Within transition-state theory on r2SCAN+rVV10 (no better than guessing on published processes), the initial uptake of HfCl4 after the inhibitor (dimethylamino)trimethylsilane (100 Pa; a layer with a one-molecule gap in each cell wherever it stays) on bare Cu(111) vs. hydroxylated m-ZrO₂(1̄11), σ(μ-OH) = 4.5 nm⁻² (under 10 Pa of precursor) (remark: this method missed its lab check on sticking probabilities; first steps on ideal surfaces, not a film's selectivity; the limits are for a further step that takes 1 s or no time; this approach missed its lab check on selectivity) is found to have a lower limit of log10 of the uptake rate on Cu(111) over that on ZrO2 (150 °C) of -3.0 and a upper limit of log10 of the uptake rate on Cu(111) over that on ZrO2 (150 °C) of 0.0.
a free-standing (100) film of 6 cation layers cut from polar orthorhombic (Pca21) HfO2 (polar axis c, 1×2 cell, bare, doped with 1 La for Hf and 1 interstitial H per 51 Å² cell, dopants in the second cation layer) was studied in PBEsol on r2SCAN+rVV10 geometries (remark: the same calculation in r2SCAN+rVV10 missed its lab check; includes a lasting rearrangement of the host; includes a move of the H to the surface; the doped film is only metastable with the dopants in the middle), where its segregation energy from the film's middle (negative if favorable) equals -0.428 eV per La.
Within scalar-relativistic LDA, the Fe–Bi pair (neutral atoms, isolated) (lowest state found, referenced to the free atoms) (remark: not checked against measurements; lacks spin-orbit coupling, which matters here) is found to have an interaction energy (1 Å apart) of 191.3 eV, an interaction energy (1.1 Å apart) of 123.1 eV, an interaction energy (1.2 Å apart) of 78.67 eV, an interaction energy (1.3 Å apart) of 50.07 eV, an interaction energy (1.4 Å apart) of 31.76 eV and an interaction energy (1.5 Å apart) of 19.82 eV.
Within r2SCAN+rVV10, rutile TiO₂ with 2 Ti replaced by Al and 1 oxygen vacancy in a supercell of 8 formula units (most stable candidate in the search, (101) layer of P1 symmetry locked in plane to the MoO₂ lattice, rutile prototype axes) (remark: this method missed its lab check; the cell is polar, so this may be a frozen ferroelectric's response; r2SCAN+rVV10 missed a lab check of how strain shifts anatase's soft mode; undoped rutile TiO2 comes out much too soft) is found to have a soft-mode frequency along a of 96 cm-1, a soft-mode frequency along b of 96 cm-1, a soft-mode frequency along c of 96 cm-1, a soft-mode share of the ionic permittivity along a of 0.18, a soft-mode share of the ionic permittivity along b of 0.21 and a soft-mode share of the ionic permittivity along c of 0.12.
Within RPBE, Cu (Fm3̄m) (stretched along [100] with all other stress components relaxed to a constant 8 GPa hydrostatic pressure, stress and strain in excess of their hydrostatic values) (remark: past the first instability in r2SCAN) is found to have a true tensile stress (at 25% tensile strain) of 25.2 GPa, a true tensile stress (at 27.5% tensile strain) of 26.7 GPa, a true tensile stress (at 30% tensile strain) of 27.9 GPa, a true tensile stress (at 32.5% tensile strain) of 28.8 GPa, a true tensile stress (at 35% tensile strain) of 29.4 GPa and a true tensile stress (at 37.5% tensile strain) of 29.7 GPa.
Within HSE06 (partly with r2SCAN force constants) + T-matrix and Boltzmann transport, vanadium incorporated on the silicon sublattice in β-Si₃N₄ (charge state -1, 2 unpaired electrons, free-carrier scattering neglected, defect concentration 1 × 10²⁰ cm⁻³, directionally averaged) (remark: the same calculation in r2SCAN missed its lab check on dopants that give free carriers; the defect's scattering is probably a little low; leaves out scattering by the defect's spin or reorientation; this method makes the pure crystal's conductivity far too high) is found to have an added thermal resistivity at 300 K of 6.9 m K/kW.
Within ωB97M-V, the gas-phase reaction RuCpEt(CO)2 + SiH4 → RuCpH(CO)2 + SiH3Et (remark: not checked against measurements; the program warned about an electronic state; oxidative addition wasn't searched) is found to have an activation enthalpy at 298 K (one step, from separated reactants) of 300.0 kJ/mol, a Gibbs energy of activation at 298 K and 1 bar (one step, from separated reactants) of 344 kJ/mol, a Gibbs energy of activation at 500 K and 1 bar (one step, from separated reactants) of 375 kJ/mol, a Gibbs energy of activation at 700 K and 1 bar (one step, from separated reactants) of 406 kJ/mol and an activation entropy at 298 K and 1 bar (one step, from separated reactants) of -149 J/(mol K).
Within r2SCAN+rVV10, a shorted TaN/Hf₀.₅Zr₀.₅O₂/TaN ferroelectric capacitor (Pca21 film, all layers (001)-oriented) (8 cation planes thick, ordered alloy, rock-salt TaN strained to fit the film, abrupt single-domain model, polarization counted from cubic fluorite, planes counted from the interface that the polarization points away from) (remark: not checked against measurements; the electrode is strained by up to 6.9%) is found to have a density of states at the Fermi level in cation plane 7 of 0.022 per eV per cation and a density of states at the Fermi level in cation plane 8 of 0.10 per eV per cation.
Within LDA on r2SCAN+rVV10 geometries, a vacancy on the O sublattice at the 180° ferroelectric domain wall on (100) in polar orthorhombic (Pca2₁) Hf₀.₅Zr₀.₅O₂ (cations ordered in alternating (001) layers, wall conserving the tetragonal pattern and polar-layer registry, q = 0 defect on a 3-coordinate O site, (0.25, 0.75, 0.25) in the paraelectric parent cell, one per 51 Å² of wall, switching path with O inside its cation tetrahedron throughout) (remark: not checked against measurements; depends on the cell's width) is found to have a barrier for the same area of wall without the defect of 0.293 eV.
Within B3LYP-D4/C-PCM with no outer waters, [Co(C₄H₅O₆)(H₂O)₄]+ in aqueous media (octahedral, quartet, ligand bound by 1 alcohol OH and 1 carboxyl O, protonated at alcohol O, carboxyl O and coordinated alcohol O; ligand, in any protonation state: L-tartrate) is found to have a O-H bond length of the most positive H of 0.971 Å, a zero-point energy of 534.8 kJ/mol and a coordination number of Co of 6.
Within r2SCAN-D4/SMD//B3LYP-D4 with 12 explicit outer waters, the aqueous equilibrium [Sb(OH)4]⁻ + Cl⁻ + H⁺ ⇌ [SbCl(OH)3]⁻ + H2O (remark: not checked against measurements, and ωB97M-V/SMD's mean absolute error on binding constants is 1.8 log units) is found to have a log10 of the equilibrium constant at 25 °C of 7.6.
Within scalar-relativistic r2SCAN, the C–Ru pair (neutral atoms, isolated) (lowest electronic state found, unrestricted calculation) is found to have a net number of unpaired spins (0.15 Å apart) of 2, a net number of unpaired spins (0.2 Å apart) of 0.00, a net number of unpaired spins (0.25 Å apart) of 0.00, a net number of unpaired spins (0.3 Å apart) of 0.00, a net number of unpaired spins (0.35 Å apart) of 0.00 and a net number of unpaired spins (0.4 Å apart) of 0.00.
Within HSE06 on r2SCAN geometries, 1.56 at.% In-substituted Si (Fd-3m, impurity density 7.7×10²⁰ cm⁻³) (neutral dopants arranged periodically, fixed undoped r2SCAN cell, without spin-orbit interaction) (remark: this method missed its lab check) is found to have a theoretical change in the band gap (undoped host with as many holes in jellium) of -0.007 eV, an optical effective mass (undoped host with as many holes in jellium) of 0.367 m_e and a unscreened plasma energy (undoped host with as many holes in jellium) of 1.70 eV.
an isolated pair of neutral Mg and P atoms (lowest electronic state found) was studied in scalar-relativistic r2SCAN, where its highest occupied orbital energy (0.125 Å apart) equals -1.91 eV, its highest occupied orbital energy (0.15 Å apart) equals -1.81 eV, its highest occupied orbital energy (0.2 Å apart) equals -4.42 eV, its highest occupied orbital energy (0.25 Å apart) equals -4.91 eV, its highest occupied orbital energy (0.3 Å apart) equals -5.31 eV and its highest occupied orbital energy (0.35 Å apart) equals -5.23 eV.
Within r2SCAN molecular dynamics, the recoil ejection of S from the surface of monolayer WS₂ (kick 25° from the outward normal at a random open azimuth to the S atom, which has 3 S-W bonds to the surface and is outermost, 1.39 nm² cell at 0 K) (remark: not checked against measurements; from the kinematics of one elastic head-on hit from behind, so not a sputtering threshold) is found to have a minimum He ion energy to give the threshold recoil of 16.3 eV, a minimum Ne ion energy to give the threshold recoil of 6.79 eV, a minimum Ar ion energy to give the threshold recoil of 6.52 eV, a minimum Kr ion energy to give the threshold recoil of 8.05 eV, a minimum Xe ion energy to give the threshold recoil of 10.2 eV and a minimum electron energy to give the threshold recoil of 86.8 keV.
Within rev-vdW-DF2//r2SCAN+rVV10, the reaction Ti* + F* + Hacac(g) → Ti(acac)* + HF(g) at a top Ti atom (originally bonded to 4 O and 2 F) on fluorinated anatase TiO2(101), with 10.3 F per nm² (1.16 nm² cell) (remark: not checked against measurements) is found to have a reaction energy of the ligand's uptake of -0.10 eV.